First-principles data

[r²SCAN] Cs2Na3GdO4 in Ibam, orthorhombic: ρ_calc = 4.48 g cm⁻³, formation energy with respect to competing phases = 91 meV atom⁻¹, cohesive energy (E_coh) = 3.83 eV/atom
[r²SCAN] Sr2CuNiN2 in Pmmm, orthorhombic: ρ_calc = 5.32 g cm⁻³, formation energy with respect to competing phases = 28 meV atom⁻¹, cohesive energy (E_coh) = 4.20 eV/atom
[PBE] NiAs-type IrSn: ρ_calc = 12.96 g cm⁻³, formation energy with respect to competing phases = 0 meV atom⁻¹, cohesive energy (E_coh) = 5.46 eV/atom, electronic DOS g(E_F) = 0.42 per eV per atom
[r2SCAN+rVV10] Tl2CuCoCl6 in C2/m: ρ_calc = 5.40 g cm⁻³, cohesive energy (E_coh) = 3.21 eV/atom
[PBEsol] Pt2SnBi in P-6m2, hexagonal: ρ_calc = 14.00 g cm⁻³, electronic DOS g(E_F) = 0.39 per eV per atom
[r²SCAN] MgCuAl in Imma, orthorhombic: ρ_calc = 4.10 g cm⁻³, formation energy with respect to competing phases = 10 meV atom⁻¹, cohesive energy (E_coh) = 3.27 eV/atom, electronic DOS g(E_F) = 0.20 per eV per atom
[r²SCAN] ThFe2Ge2 in I4/mmm, tetragonal: ρ_calc = 9.21 g cm⁻³, formation energy with respect to competing phases = -7 meV atom⁻¹, cohesive energy (E_coh) = 5.03 eV/atom, electronic DOS g(E_F) = 0.36 per eV per atom
[r2SCAN+rVV10] ThTlPb4 in P4/mmm, tetragonal: ρ_calc = 11.83 g cm⁻³, formation energy with respect to competing phases = 18 meV atom⁻¹, cohesive energy (E_coh) = 3.73 eV/atom, electronic DOS g(E_F) = 0.59 per eV per atom
[r²SCAN] ZrIr5Al2 in P4/mmm, tetragonal: ρ_calc = 15.84 g cm⁻³, formation energy with respect to competing phases = 30 meV atom⁻¹, cohesive energy (E_coh) = 6.95 eV/atom, electronic DOS g(E_F) = 0.26 per eV per atom
[r²SCAN] claudetite II (As2O3): ρ_calc = 4.03 g cm⁻³, formation energy with respect to competing phases = -118 meV atom⁻¹, cohesive energy (E_coh) = 4.12 eV/atom; vs experiment: density = 4020 kg/m³ (monoclinic (claudetite II)), cohesive energy = 4.1007 eV per atom (claudetite, 0 K)
[r²SCAN] Lu3Y2Pt2Pb in I-42m: ρ_calc = 10.75 g cm⁻³, formation energy with respect to competing phases = 55 meV atom⁻¹, cohesive energy (E_coh) = 5.38 eV/atom, electronic DOS g(E_F) = 0.89 per eV per atom
[r²SCAN] MgTl in R-3m, rhombohedral: ρ_calc = 7.69 g cm⁻³, formation energy with respect to competing phases = 25 meV atom⁻¹, cohesive energy (E_coh) = 1.92 eV/atom, electronic DOS g(E_F) = 0.37 per eV per atom
[r²SCAN] rhombohedral SmAlO3: ρ_calc = 7.20 g cm⁻³, formation energy with respect to competing phases = -37 meV atom⁻¹; vs experiment: SmAlO3 (perovskite, Pnma): density = 7.18 g/cm³
[PBE] gamma′-Ni3Al in Pm-3m, cubic: ρ_calc = 7.43 g cm⁻³, formation energy with respect to competing phases = -48 meV atom⁻¹, cohesive energy (E_coh) = 4.86 eV/atom, electronic DOS g(E_F) = 0.81 per eV per atom; vs experiment: density = 7.45 g/cm³, cohesive energy = 4.62 eV per atom (L1_2)
[r²SCAN] CsAlSiO4 in F-43m, cubic: ρ_calc = 3.57 g cm⁻³, formation energy with respect to competing phases = 48 meV atom⁻¹, cohesive energy (E_coh) = 5.88 eV/atom
[optB86b-vdW] Y3PtTeI2 in R3m, rhombohedral: ρ_calc = 6.58 g cm⁻³, formation energy with respect to competing phases = 20 meV atom⁻¹, electronic DOS g(E_F) = 0.64 per eV per atom
[r2SCAN+rVV10] PbCl2F2 in I4/mmm, tetragonal: ρ_calc = 4.06 g cm⁻³, formation energy with respect to competing phases = 124 meV atom⁻¹, cohesive energy (E_coh) = 3.02 eV/atom
[r2SCAN+rVV10] 2H-WSe2 in P6_3/mmc, hexagonal: ρ_calc = 9.15 g cm⁻³, formation energy with respect to competing phases = -614 meV atom⁻¹, cohesive energy (E_coh) = 5.21 eV/atom; vs experiment: density = 9.2 g/cm³, cohesive energy = 5.13 eV per atom (heats of formation)
[r2SCAN+rVV10] AlAsO3 in R-3, rhombohedral: ρ_calc = 4.04 g cm⁻³, formation energy with respect to competing phases = 0 meV atom⁻¹, cohesive energy (E_coh) = 5.39 eV/atom
[r2SCAN+rVV10] YHfRh2 in Cmcm: ρ_calc = 10.42 g cm⁻³, formation energy with respect to competing phases = -11 meV atom⁻¹, cohesive energy (E_coh) = 6.58 eV/atom, electronic DOS g(E_F) = 0.56 per eV per atom
[PBE] CsLiPt3Ga2 in P-4m2, tetragonal: ρ_calc = 8.72 g cm⁻³, formation energy with respect to competing phases = 106 meV atom⁻¹, cohesive energy (E_coh) = 3.93 eV/atom, electronic DOS g(E_F) = 0.27 per eV per atom
[r2SCAN+rVV10] CdSb2O6 in P-31m: ρ_calc = 6.57 g cm⁻³, cohesive energy (E_coh) = 4.27 eV/atom
[r²SCAN] Li2Ca4O5 in P-3m1, trigonal: ρ_calc = 3.13 g cm⁻³, formation energy with respect to competing phases = 9 meV atom⁻¹, cohesive energy (E_coh) = 5.21 eV/atom
[PBE] LaZrOs4 in P-3m1, trigonal: ρ_calc = 15.11 g cm⁻³, formation energy with respect to competing phases = 44 meV atom⁻¹, cohesive energy (E_coh) = 7.53 eV/atom, electronic DOS g(E_F) = 0.92 per eV per atom
[r²SCAN] LaLuAg2Pb2 in P3m1: ρ_calc = 10.14 g cm⁻³, formation energy with respect to competing phases = 1 meV atom⁻¹, cohesive energy (E_coh) = 3.77 eV/atom, electronic DOS g(E_F) = 0.13 per eV per atom
[r2SCAN+rVV10] ThIF3 in Pnma, orthorhombic: ρ_calc = 7.60 g cm⁻³, formation energy with respect to competing phases = 60 meV atom⁻¹, cohesive energy (E_coh) = 5.72 eV/atom
[r²SCAN] SrBeO2 in I-42d, tetragonal: ρ_calc = 4.75 g cm⁻³, formation energy with respect to competing phases = 179 meV atom⁻¹, cohesive energy (E_coh) = 5.62 eV/atom
[optB88-vdW] BSe in R3m, rhombohedral: ρ_calc = 4.49 g cm⁻³
[r²SCAN] RaYS2 in R-3m: ρ_calc = 5.81 g cm⁻³, formation energy with respect to competing phases = 54 meV atom⁻¹, cohesive energy (E_coh) = 5.09 eV/atom, electronic DOS g(E_F) = 0.40 per eV per atom
[r²SCAN] Ba3MgNb2O9 in P-3m1, trigonal: ρ_calc = 6.18 g cm⁻³, formation energy with respect to competing phases = -58 meV atom⁻¹, cohesive energy (E_coh) = 6.30 eV/atom; vs experiment: density = 6.211 g/cm³ (hexagonal perovskite, ceramic, X-ray density)
[r2SCAN+rVV10] Li2TiCl6 in P-31m, trigonal: ρ_calc = 2.41 g cm⁻³, formation energy with respect to competing phases = -3 meV atom⁻¹, cohesive energy (E_coh) = 3.78 eV/atom
[r2SCAN+rVV10] RaSeS in P21/m: ρ_calc = 5.83 g cm⁻³, cohesive energy (E_coh) = 4.03 eV/atom